DFT results

compound, symmetry, case, theory, remark, highest zone-center phonon [cm-1]
MgMnCo₂, #123, -, DFT-PBEsol, without LO-TO splitting, 307
full-Heusler MnNi₂Al, -, -, DFT-r2SCAN, without LO-TO splitting, 323
Pd7In, I4/mmm, +2% uniaxial strain along [100], DFT-r2SCAN, without LO-TO splitting, 208
Be₂Zn₃SSe₄, #160, under 2 GPa pressure, DFT-r2SCAN, without LO-TO splitting, 563
Mg₃SnO, #221, -, WC, without LO-TO splitting, 320
Cs2AuAs, Cmcm, -, DFT-PBEsol, without LO-TO splitting, 206
Mg2CdZnTe4, Pmm2, +2.25% shear strain between [010] and [100], DFT-r2SCAN, without LO-TO splitting, 264
zincblende MgSe, -, +1.5% (001) biaxial strain, DFT (LDA), without LO-TO splitting, 279